Calculated properties

crystal  symmetry  case  theory  result
GeSe4  P-4  -  r2SCAN+rVV10  heat of formation -0.09 eV atom⁻¹
CrFe3As3 (chromium iron arsenide)  P21/m  -  r2SCAN+rVV10  heat of formation -0.12 eV atom⁻¹
U3N5 (uranium nitride)  C2/c  -  DFT (r2SCAN)  maximum on-site magnetic moment 0.93 μB; μ_0M_s 0.31 T; abs((N_↑ − N_↓)/(N_↑ + N_↓)) at E_F 100 %; lowest energy among non-FM spin configurations, referenced to FM 11 meV per magnetic atom
Cu4VSe4 (copper vanadium selenide)  P-43m  -  DFT (r2SCAN)  mass per unit volume 5.94 g/cc; decomposition energy ΔE_d (compound minus competing phases) 122 meV per atom; atomization energy per atom 3.76 eV atom⁻¹; N(E_F) 0.25 per eV per atom
Cr3Co6NiH10 (chromium cobalt nickel hydride)  C2/m  -  DFT (r2SCAN)  maximum on-site magnetic moment 2.42 μB; μ_0M_s 0.00 T; abs((N_↑ − N_↓)/(N_↑ + N_↓)) at E_F 0.00 %
AsCdK4P  P21/m  -  DFT (r2SCAN)  bulk modulus B_0 17 GPa
Fe7AlN2  Fm-3m  -  DFT (r2SCAN)  heat of formation -0.10 eV atom⁻¹
Fe2Co4AlGe (iron cobalt aluminum germanide)  P4/mmm  transition: Curie  r2SCAN linear response, Monte Carlo  linear-response Curie temperature T_C 1534 K